Computed values

Crystal	Symmetry	System	Method	Remark	Result	expt.
tetragonal In₂SnS	I4̄2d, tetragonal	(001) plane strained biaxially by +1.5%	HSE	-	average volume per atom 31.3 A^3/atom	-
WAs2	C2/m	+1% biaxial strain in the (001) plane, other dimensions held	r²SCAN	without LO-TO splitting	maximum zone-center phonon frequency (no LO-TO splitting) 277 cm⁻¹	-
tetragonal ordered Ge₀.₅Si₀.₅C	P4̄m2, tetragonal	under biaxial strain of +3% in the (001) plane, other dimensions fixed	r²SCAN	-	calculated Eg (direct) 2.078 eV	-
trigonal SrScPt₂Ga₂	P3̄m1, trigonal	-	PET-MAD-S 1.6 (machine-learned potential)	-	B0 81 GPa	-
orthorhombic SrAg₂GaIn	Imm2, orthorhombic	-	GGA-PBEsol	-	density of states N(E) averaged over approximately EF ± 0.2 eV 0.506 states/eV per atom; Hill shear modulus 18.24 GPa; aggregate Young's modulus Y (VRH) 49.65 GPa; Drude ħω_p (rms average over x, y and z) 5.290 eV; product of resistivity and electron mean free path, averaged over directions 13.62 10⁻¹⁶ Ω m²; Hill-averaged Poisson ratio 0.361	-
L21 VCo₂Ga	-	-	GGA-PBEsol	-	magnetic moment 0.50 μB/atom	saturation moment per atom = 0.49 μB
hexagonal Ni₂Co₃Pd	P6̄m2, hexagonal	-	r2SCAN+rVV10	-	average volume per atom 11.4 A^3/atom	-
hexagonal Mo₂P₃	P6̄m2, hexagonal	-	HSE12s	-	calculated band-gap energy 0.00 eV	-
AuZrAsO5	C2/c	-	HSE	-	calculated band-gap energy 3.38 eV	-
trigonal CsRb₃Na₂P₂	P3m1, trigonal	-	GGA-PBEsol	doubtful	directional harmonic mean hole mass ⟨1/mh*⟩⁻¹ 2.438 m₀	-
orthorhombic PtLi₃	Pmmm, orthorhombic	-	r²SCAN	-	average volume per atom 14.5 A^3/atom	-
orthorhombic Sn₂OFBr	Cmme, orthorhombic	shear strain of +5.4% between the [010] and [001] directions	r2SCAN+D3(BJ)-ATM	-	strain energy per atom 0.695 meV per atom; shear stress component 0.722 GPa	-
tetragonal CsRbS	P4₂/mmc, tetragonal	-	mBJ	-	electron effective mass m* 0.47 m₀	-
monoclinic BaCuAgVS₄	C2, monoclinic	-	HSE	-	average volume per atom 23.4 A^3/atom	-
orthorhombic LuAl₂N₃	Imm2, orthorhombic	-	PET-OMat-S+D3(BJ) (machine-learned potential)	-	B0 167 GPa	-
monoclinic TaCdI₄	C2/m, monoclinic	-	r2SCAN+D3(BJ)	doubtful: the cells may be in different spin or electronic states, so their differences needn't come from the stated change; without LO-TO splitting	maximum zone-center phonon frequency (no LO-TO splitting) 170 cm⁻¹	-